First-principles data

| crystal | space group | functional | calculated electronic band gap [eV] |
|---|---|---|---|
| rhombohedral PtCuAl₄ | No. 166 | DFT-LDA | 0.00 |